cubic NbMo intermetallic (No. 221), 1 + 1 superlattice by r2SCAN meta-GGA -> bulk modulus B_0 225 GPa
alpha-cristobalite silicon(IV) oxide (No. 92), at 3 GPa by DFT (PBEsol) -> bulk modulus B_0 25 GPa [observed: SiO2 (α-cristobalite, P41212) at ambient pressure: bulk modulus 16.4 GPa (298 K, adiabatic)]